First-principles data

## TS2 of Si–Si bond oxidation by ClO⁻(aq), Si(SiH3)3–SiH3 silicon model cluster, 3 further explicit waters, etchant at 1 mol/L, multistep oxidation; at this point: Si-O forms, Si-Si breaks and O-Cl breaks
B3LYP-D4/C-PCM results
length of the Si–Si bond to the leaving group: 2.433 Å
imaginary frequency magnitude: 238 cm⁻¹
internuclear distance of the nascent Si–O bond: 2.656 Å
angle of the bond being formed to the leaving-group bond: 42 degrees

## an O vacancy with added N near the interface of amorphous Al2O3 on β-Ga2O3(-201), 1.1 Å into the amorphous Al2O3 from interface 1
HISS results
remark: one site in one model; a lower structure may be missing; not checked against measurements
energy gain on capture of a free N atom (positive if bound) without change of the charge state +2: 3.35 eV
binding energy (positive if bound) relative to a free N atom (Fermi level at the VBM of β-Ga2O3): 4.47 eV
binding energy (positive if bound) relative to a free N atom (Fermi level at mid-gap of β-Ga2O3): 3.41 eV

## one Ta atom on a free-standing trigonal-prismatic (1H) NbS2 monolayer lacking one S atom in the upper face and the S atom directly beneath it
rev-vdW-DF2 results
remark: the same calculation in r2SCAN+rVV10 missed its lab check; includes a lasting relaxation of the sheet; at its deepest site the atom has taken the place of one Nb, which it pushed off
E_ads at the most favorable site, referenced to the isolated atom, positive for binding: 7.88 eV
energy at the most stable site relative to bulk Ta: 0.37 eV
relative energy of the deepest site (zero: adatom on pristine sheet): 0.04 eV

## MnCl(CO)2⁻ + CO channel of dissociative attachment to MnCl(CO)3 in the gas phase
CCSD(T)//ωB97X-D3(BJ) results
remark: not checked against measurements; some of this molecule's thresholds have a large triples correction; a ground state's spin is unsure
thermodynamic energy threshold E_thr at 0 K: -0.47 eV

## c-Si, nearest-neighbor C(Si)–N(i) pair, net spin 1 μB at charge 0 and 0 μB at charge -1
HSE06 + one-dimensional multiphonon theory results
remark: such values missed their lab check badly, and real capture can be far faster
electron capture cross section by direct multiphonon emission at 300 K for the defect in charge state 0: 3.5e-14 cm²
electron capture cross section by direct multiphonon emission at 150 K for the defect in charge state 0: 6.1e-14 cm²
electron capture cross section by direct multiphonon emission at 450 K for the defect in charge state 0: 2.4e-14 cm²
nonradiative electron capture coefficient at 300 K, direct multiphonon emission, for a center initially in charge state 0: 7.2e-07 cm³/s
apparent activation energy for thermally activated electron capture, from σn(T) near 300 K, capture at charge 0: -0.02 eV

## on-surface decomposition of Al(CH3CH(CH2)CH3)2Cl* to Al(CH3CH(CH2)CH3)2* and Cl* on Al/Cu-terminated η2-CuAl(001) (b < c < a convention)
rev-vdW-DF2 results
remark: this method puts whole depositions too far uphill
energy of reaction with all species adsorbed separately: 0.21 eV

## amorphous indium zinc oxide with an atomic In:Zn ratio of 1:2, O vacancy with one H 2.0 Å away (charge 0; as H on metal; the missing O was bonded to 2 In and 2 Zn; the metals nearest to the vacant site are Zn at 1.9 Å, In at 2.0 Å, In at 2.2 Å, Zn at 3.0 Å and Zn at 3.3 Å)
LAK on r2SCAN geometries results
remark: not checked against measurements; a learned potential made the glass; it may ionize in a larger cell; this form is never the stable one in HSE06
square root of the second central moment of the full EPR spectrum due to In, Ga and H hyperfine interactions: 159.1 mT
root-mean-square width of the entire electron spin resonance spectrum arising from indium, gallium and hydrogen hyperfine interactions (neglecting the nucleus that broadens it most): 53.9 mT
spin-density participation ratio normalised to a cell of about 160 atoms: 0.090

## one Sn interstitial in porous carbon-doped oxide (SiCOH) with a methyl-to-Si ratio of 2/3, charge 0, mean over cells' lowest sites
HSE06 on r2SCAN geometries results
remark: not checked against measurements; the glass is a bond-switching model
solution energy relative to a free Sn atom: -0.74 eV

## amorphous In-Ga-Zn-O (In:Ga:Zn = 1:4:1), Ga atom (bonded to 5 O at 1.85 to 2.00 Å), defect-free, quenched sample 4
HSE06 on r2SCAN geometries results
remark: such values missed their lab check; a learned potential made the glass
C_Q(⁷¹Ga): -7.9 MHz

## aqueous ligand-exchange step [Sb(OH)6]⁻ + C6H6O2 = [Sb(C6H4O2)(OH)4]⁻ + 2 H2O, ligand, in any protonation state: catecholate
PBE0-D3(BJ)/SMD//B3LYP-D4 with no outer waters results
remark: not checked against measurements, and ωB97M-V/SMD's mean absolute error on binding constants is 9.3 log units
base-10 logarithm of the equilibrium constant at 25 °C: 7.2

## adsorbed MoO2Cl2 on Si-terminated Mo3Si(110) carrying 5.9 pre-adsorbed I per nm², 1.35 nm² cell
r2SCAN+rVV10//rev-vdW-DF2 results
remark: the same calculation in rev-vdW-DF2 missed its lab check on clean surfaces
adsorbate binding energy (negative = attractive): -0.79 eV

## α-quartz GeO2, nearest-neighbor F(O)–Hf(Ge) pair, charge 0, spin 1/2, about C1 symmetry, nucleus: O with 1 Ge at 1.73 Å and 1 Hf at 1.93 Å, 3.39 Å from the atom with the most spin
DD-PBE0 on HSE06 geometries results
remark: this charge is never the stable one
¹⁷O Fermi contact term: -18.5 MHz
anisotropic part b of the ¹⁷O hyperfine interaction (A∥ = a_iso + 2b): -1.83 MHz
oxygen-17 quadrupole coupling constant (QCC): -5.65 MHz
N↑ − N↓ in the atom's Voronoi cell: 0.027 electrons

## the aqueous cleavage of the Sc-N bond of ScF2(H2O)-NHSc(OH)2(H2O) (a cluster model of ScN) by HF, 3 further explicit waters, etchant at 1 mol/L, a path on which the metal first binds the new group
ωB97M-V/SMD//B3LYP-D4 results
remark: this method missed its lab check; the metal has fewer neighbors than in many solids, so may react far more easily than its film; the metal may hold too few waters; ωB97M-V's barriers on metals are below measured ones; forms with a further bridge, which can be much lower, were left out
gas-phase electronic contribution to the activation free energy at 25 °C: 67.7 kJ/mol
ΔΔG‡_solv (continuum model, 25 °C): -16.7 kJ/mol
ZPE part of the Gibbs barrier (25 °C): -1.5 kJ/mol
thermal enthalpy term ΔH‡_therm of the Gibbs energy of activation at 25 °C: -4.9 kJ/mol
−TΔ‡S (25 °C): 9.8 kJ/mol

## KTaO3 crystallized in a perovskite lattice, (111) film at 0% biaxial strain, space group Pm-3m, pseudocubic axes a ≤ b ≤ c, single domain at 0 K and fixed strain
LDA results
remark: the same calculation in r2SCAN+rVV10 missed its lab check; the soft mode is very sensitive to the pseudopotentials
min. principal dielectric constant (static): 157
intermediate principal static relative permittivity: 160
maximum static dielectric eigenvalue ε_max: 160

## pristine Ta(110), surface Ta atom (bonded to 10 Ta, and to Cl of the adsorbate; level with the adsorbate-free surface's top heavy atom; one of 6 alike) beside intact adsorbed HfCl4, coverage 0.81 per nm²
PBEsol ΔSCF on r2SCAN+rVV10 geometries results
remark: its lab check passed, but had no case like this; partly dissociated, with a bond stretched by over 18%
Ta 4f7/2 BE (vs. EF, one-point calibration to experiment): 22.09 eV
Ta 4f7/2 chemical shift referenced to the substrate's own Ta 4f7/2 line: 0.52 eV

## amorphous In-Ga-Zn-O (In:Ga:Zn = 3:1:1), O atom (bonded to 2 In, 1 Ga and 1 Zn; to 1 In, 1 Ga and 1 Zn without the defect; 2.88 Å from the defect) at an O vacancy (charge +2; the missing O was bonded to 2 In and 2 Zn; nearest metals In at 2.0 Å, In at 2.2 Å, Zn at 2.6 Å, Zn at 2.9 Å and Zn at 3.1 Å)
r²SCAN results
remark: not checked against measurements; a learned potential made the glass; includes a lasting rearrangement of the glass; without the cell's charged background, about 0.2 eV higher per unit of positive charge; with the core hole its sign may differ
O 1s binding energy shift in the initial-state approximation, relative to the O mean in the pristine film: 0.01 eV
initial-state O 1s core-level shift (CLS) from the same atom's binding energy in the pristine structure: 0.54 eV

## homogeneous gas-phase protolytic reaction between Rh(CH2CHCH2)(CO)2 and CH3SH producing Rh(CH3S)(CO)2 and CH3CHCH2
PW6B95-D3(BJ)//ωB97X-D3(BJ) results
remark: the same calculation in ωB97M-V missed its lab check on activation energies
298 K activation enthalpy for the singlet channel measured from the separated-reactant asymptote: 37.1 kJ/mol

## RhAl (Pm-3m), Os(Al) defect, rich limits set by the pure elements or spontaneous vacancies, ignoring other compounds
optB86b-vdW on r2SCAN geometries results
remark: not checked against measurements
heat of solution of bulk osmium at the Rh-rich limit: 2.46 eV
heat of solution of bulk osmium at the Al-rich limit: 4.19 eV

## GaN (P63mc) at a doping level of 2.7×10²¹ cm⁻³ (6.25% substitution of Ga by Sc), periodic array of neutral dopants, at the undoped r2SCAN lattice
r²SCAN results
remark: not checked against measurements
⟨Δa/a⟩ expected on full cell relaxation: 0.534 %
fractional change in the c lattice constant if the supercell were relaxed: 0.394 %
basal-plane strain upon cell relaxation: 0.604 %
linear lattice strain per unit dopant concentration: 1.94 Å^3
calculated strain-only band gap change ΔEg on doping: -0.101 eV

## O vacancy near the interface of HfO2/SiO2 on Si(001) (model 2), 2.6 Å into the amorphous SiO2 from interface 1, the upper (001) face of Si against SiO2
HISS results
remark: one site in one model; shallow levels aren't counted
stable charge state throughout the Si band gap: 0.00 e

## O interstitial near the amorphous Al2O3/amorphous SiO2 interface, 5.5 Å into the amorphous SiO2 from interface 1, bonded to 2 Si at charge +1, bonded to 2 Si at charge -2
HSE results
remark: one site in one model; includes a wider rearrangement of the stack; the defect moves or rebonds away from this site; not converged with the cell's size; its depth differs with its charge; this method missed its lab check
Et − Ev (0/-2), a-Al2O3: 1.68 eV
trap depth below the conduction band of amorphous Al2O3, 0/-2 transition: 3.76 eV
Et − Ev (0/-2), a-SiO2: 2.19 eV
trap depth below the conduction band of amorphous SiO2, 0/-2 transition: 5.28 eV

## surface fragment Al(Me-amd)Cl2 on the Al/Ni-terminated (110) face of NiAl, Me-amd: N,N'-dimethylacetamidinate
rev-vdW-DF2 results
remark: this method missed its lab check on binding energies
harmonic Gibbs free energy of adsorption at 10 Pa and 200 °C: -0.02 eV
harmonic Gibbs free energy of adsorption at 10 Pa and 300 °C: 0.29 eV

## PtS2-supported PtSSe layer (S-Pt-Se bottom to top) in AbC BcA registry, sites lettered from the bottom, anions in capitals, strained to a common lattice
optB86b-vdW results
remark: not checked against measurements
electrostatic potential difference (vacuum above minus vacuum below): 702.2 mV
interlayer shear mode of rigid layers: 13.0 cm⁻¹
rigid-layer breathing mode frequency: 29.6 cm⁻¹

## TiSi2 (Cmcm), La on Ti's site
optB86b-vdW on r2SCAN geometries results
remark: not checked against measurements
solution energy of La relative to bulk La and bulk Ti: 3.05 eV

## initially adsorbate-free TiN(100) slab with H added at an areal density of 5.6 nm⁻², recoil ejection of TiH from the surface, kick along the outward normal to the group TiH as a whole with ligands that it shared with its neighbours, which has 4 Ti-N and 3 H-Ti bonds to the surface and whose Ti lies 2.37 Å below the highest atom, 0.71 nm² cell at 0 K, one trajectory after a recoil of 9.044 eV
r2SCAN molecular dynamics results
pull-back force on TiH at 8.8 fs: 2.84 eV/Å
pull-back force on TiH at 19.3 fs: 2.02 eV/Å
pull-back force on TiH at 29.8 fs: 4.13 eV/Å
pull-back force on TiH at 41.78 fs: 2.48 eV/Å
pull-back force on TiH at 57.89 fs: 2.72 eV/Å
pull-back force on TiH at 77.25 fs: 1.14 eV/Å

## ferroelectric Pca2_1 Hf0.5Zr0.5O2(001) film sandwiched between O-terminated RuO2(100) electrodes under short-circuit conditions, 8 cation planes thick, ordered alloy, rutile RuO2 strained to fit the film, abrupt single-domain model, polarization counted from cubic fluorite, with 1 O added for each outermost cation at its top interface, polarized away from the top interface
r2SCAN+rVV10 results
remark: not checked against measurements; an energy is sensitive to spin; the reference film became distorted at an interface; includes any change in the interface's reconstruction
uncorrected oxygen incorporation energy at the stoichiometric interface with respect to O2 at 0 K: 0.57 eV per O added

## homogeneous gas-phase protolytic reaction between W(OH)3Br2 and H2O producing W(OH)4Br and HBr
PW6B95-D3(BJ)//ωB97X-D3(BJ) results
remark: the same calculation in ωB97M-V missed its lab check on transition metals' reaction enthalpies; strong spin-orbit coupling is left out
enthalpy change of the reaction at 298 K: 18.8 kJ/mol

## amorphous In-Ga-Zn-O (In:Ga:Zn = 5:1:3), In atom (bonded to 5 O; to 6 O without the defect; 2.74 Å from the defect) at an O vacancy (charge +2; the missing O was bonded to 2 In and 2 Zn; nearest metals Zn at 2.4 Å, In at 2.6 Å, Zn at 2.6 Å, In at 2.7 Å and In at 3.3 Å)
HSE06 on r2SCAN geometries results
remark: such values missed their lab check, which had only other elements; a learned potential made the glass; includes a lasting rearrangement of the glass
C_Q (e²qQ/h) of ¹¹⁵In: -326 MHz

## layered hexagonal (held flat) GaN with In on 16.7% of the cation sites, clamped to the wurtzite phase's (0001) plane at 0% biaxial strain, one quasi-random Ga40In8N48 cell
r²SCAN results
remark: the same calculation in HSE06 missed its lab check
calculated VBM–CBM gap (counting any defect levels): 1.93 eV

## OH-terminated α-cristobalite SiO2(101) with 4.9 single Si-OH groups per nm², those unreacted O-H bonds that were held in place (5 per cell) around the step O-Hf(C5H5)(NMe2)2* → O-HfH(C5H5)(NMe2)* + MeN=CH2 (earlier: HfCp(NMe2)3 binds at O-H and loses NMe2 as HNMe2), 1.6 nm² cell
finite-field PBEsol results
remark: not checked against measurements; each bond is taken as a local mode
sum of the infrared intensities of their stretching vibrations before the step, for light polarized along the surface normal: 14 km/mol

## cation-codoped polar orthorhombic ZrO2 containing Ca (6.25% of cation sites) and W (6.25% of cation sites), stress-free, one quasi-random Zr28Ca2W2O64 cell, uniform polarization reversal with oxygen crossing the cation planes, through Pbcm
GGA-PBEsol results
remark: not checked against measurements
polarization switching barrier: 123.4 meV per formula unit
ΔE between final and initial polarization states, E_final − E_initial, with dopants kept on their original sites: 0.1 meV per formula unit
Ps = ΔP/2 along the c axis: 67.1 μC cm⁻²

## (Ba, Zr) co-substituted perovskite CaTiO3 (4 Ba on Ca sites and 4 Zr on Ti sites per 8 formula units), one quasi-random cell, stress-free
LDA results
remark: not checked against measurements; the perovskite cell's tilts and polarity may come from its cation order
ΔEf w.r.t. 0.5 CaTiO3 + 0.5 BaZrO3 (both perovskite): 268.5 meV per formula unit